formula, symmetry, system, functional, V/N [A^3/atom]
SnHfS2Te2, "P3m1, No. 156", +3% strain applied along the [11-20] axis, r2SCAN+D3(BJ), 27.7
Sn3Si4Ge2C3, "Cm, No. 8", -, HSE03, 18.4